SevenNet-0 (machine-learned potential) run on CeAg3Bi2 (P-3m1) finished: min. optical phonon freq. at Γ (imag. as negative) = 41.27 cm^-1